First-principles data

When Ga4PAs3 (Pc, no. 7) is calculated with PW91, the volume is 23.2 Å³ per atom.
When B2NP (R3m, no. 160) is calculated with DFT (PBE), the energy of formation is -0.39 eV per atom.
We ran PET-OMAD-S (machine-learned potential) on tungsten molybdenum nitride (WMoN2) (Pmm2, no. 25) and found that its shear modulus (Hill average) is 115.5 GPa, its Young's modulus (Hill average) is 311.6 GPa, its Poisson's ratio (Hill average) is 0.348, its longitudinal speed of sound in a polycrystal is 6.229 km/s, its transverse speed of sound in a polycrystal is 3.007 km/s and its elastic Debye temperature is 467.1 K.
When magnesium zinc oxide (Mg3Zn2O5) (C2/m, no. 12) ((001)-plane biaxial strain: +0.8%) is calculated with PBE+D4, the calculated smallest direct gap is 2.593 eV.